formula, system, method, remark, magnitude of the difference between its faces' vacuum levels [eV]
unsupported (111) nanosheet comprising 5 cationic layers of orthorhombic Pbcn-ZrO₂, "top and bottom surfaces each with 4 H₂O added per 48 Å², Miller indices of the 5.0 × 5.6 × 5.2 Å cell", LDA on r2SCAN+rVV10 geometries, not checked against measurements; the Pbcn crystal isn't quite a minimum; some molecules are loosely bound and turn easily; sensitive to the arrangement of H, 0.00
"unsupported c-HfO₂(111) film (P4̄3m, 5 cation layers)", "2 H₂O(ads) per side per cell, cell area 44 Å²", LDA on r2SCAN+rVV10 geometries, "not checked against measurements; the film left that phase as it relaxed, and what it became depends on the search; sensitive to the arrangement of H", 1.02